Simulation summary

r2SCAN predicts that a substitutional Hg impurity at the Zn site (Hg_Zn) in ecandrewsite (ZnTiO3) (1 in every 8 substituted) has a ΔE_sub of 3.27 eV.
OFR2 predicts that a substitutional Au impurity at the Pt site (Au_Pt) (next to 8 Al, 1 Cu, 4 Ni and 1 Pt) in Pt2Ni3CuAl6 [Cm, No. 8] (1 in every 6 substituted) (remark: doubtful: it includes the strain energy of another functional's geometry) has a ΔE_sub of 1.56 eV.
r2SCAN gives a substitutional Ca impurity at the Ag site (Ca_Ag) in AgAlO2 [Pna21, No. 33] (1 in every 8 substituted) a ΔE_sub of -4.63 eV.
r²SCAN+rVV10 predicts that a substitutional Sr impurity at the Na site (Sr_Na) in CsRbNa2Se2 [P4mm, No. 99] (1 in every 8 substituted) (remark: doubtful: it includes the strain energy of another functional's geometry) has a ΔE_sub of 0.50 eV.
PET-MAD-S 1.6 (machine-learned potential) predicts that a substitutional Al impurity at the Ge site (Al_Ge) in Mg2Cu3Ge [R-3m, No. 166] (1 in every 4 substituted) has a ΔE_sub of -0.40 eV.
LDA gives a substitutional C impurity at the N site (C_N) (site 2 of 4) in Ga5N4As [R3m, No. 160] (1 in every 16 substituted) (remark: doubtful: it includes the strain energy of another functional's geometry) a ΔE_sub of 1.80 eV.
r²SCAN+rVV10 gives Ru substituting for Mo in W2MoAl3N6 [P3m1] (1 in 4) (remark: doubtful: it includes the strain energy of another functional's geometry) a ΔE_sub of 0.67 eV.
rev-vdW-DF2 gives Ti substituting for W in BaW4O12 [Im-3m] (1 in 8) (remark: doubtful: it includes the strain energy of another functional's geometry) a ΔE_sub of -1.82 eV.
PBEsol gives a substitutional Ta impurity at the Pt site (Ta_Pt) in Pt2B [P63/mmc, No. 194] (1 in every 16 substituted) a ΔE_sub of -0.32 eV.
PBEsol predicts that a substitutional Na impurity at the Y site (Na_Y) in CaC2-type YC2 (1 in every 8 substituted) has a ΔE_sub of 3.09 eV.
BEEF-vdW gives a substitutional Co impurity at the Fe site (Co_Fe) (next to 8 Fe) in D03 Fe3Ga (1 in every 24 substituted) (remark: doubtful: it includes the strain energy of another functional's geometry) a ΔE_sub of 0.13 eV.
optPBE-vdW predicts that a substitutional Ge impurity at the As site (Ge_As) in La5In2As [I4/mcm, No. 140] (1 in every 4 substituted) (remark: doubtful: it includes the strain energy of another functional's geometry) has a ΔE_sub of 0.89 eV.
r2SCAN gives Ni substituting for Si in Y3FeAl3Si2 [P-62m] (1 in 6) a ΔE_sub of 1.32 eV.
PET-MAD-S 1.6 (machine-learned potential) predicts that a substitutional Hg impurity at the Al site (Hg_Al) (site 5 of 5) in Ni2Al9 [P21/c, No. 14] (1 in every 36 substituted) has a ΔE_sub of 0.74 eV.
HSE06 predicts that As substituting for Se (site 1 of 3) in Sn5TeSe5 [P-1] (1 in 15) has a ΔE_sub of 0.90 eV.
r²SCAN+D3(BJ) gives a substitutional Cl impurity at the S site (Cl_S) in AgCuHgSiS4 [I-4, No. 82] (1 in every 16 substituted) (remark: doubtful: it includes the strain energy of another functional's geometry) a ΔE_sub of 0.50 eV.
mBEEF predicts that a substitutional Te impurity at the Si site (Te_Si) in spinel Mg2SiO4 (1 in every 8 substituted) (remark: doubtful: it includes the strain energy of another functional's geometry) has a ΔE_sub of 7.12 eV.
r²SCAN+SOC gives a substitutional As impurity at the P site (As_P) in BaV2P2 [I4/mmm, No. 139] (1 in every 10 substituted) a ΔE_sub of 0.42 eV.
MACE-MPA-0 (machine-learned potential) gives a substitutional S impurity at the Te site (S_Te) in Y10In3Te3 [P-62m, No. 189] (1 in every 6 substituted) a ΔE_sub of -0.14 eV.
HSE06 predicts that a substitutional Br impurity at the O site (Br_O) (site 2 of 2) in La3BiO6 [R-3, No. 148] (1 in every 24 substituted) has a ΔE_sub of 2.56 eV.
HSE06 predicts that a substitutional Ge impurity at the Si site (Ge_Si) in ZrCo3Si2 [P6/mmm, No. 191] (1 in every 12 substituted) has a ΔE_sub of 0.97 eV.
LDA gives a substitutional Pd impurity at the Cu site (Pd_Cu) in stannite Cu2ZnSnSe4 (1 in every 8 substituted) (remark: doubtful: it includes the strain energy of another functional's geometry) a ΔE_sub of 0.56 eV.
LDA predicts that a substitutional P impurity at the O site (P_O) in spinel ZnGa2O4 [Fd-3m, No. 227] (1 in every 16 substituted) (remark: doubtful: it includes the strain energy of another functional's geometry) has a ΔE_sub of 6.66 eV.
r²SCAN+D3(BJ)-ATM predicts that a substitutional P impurity at the S site (P_S) in Y2S2Se [Immm, No. 71] (1 in every 14 substituted) (remark: doubtful: it includes the strain energy of another functional's geometry) has a ΔE_sub of 3.51 eV.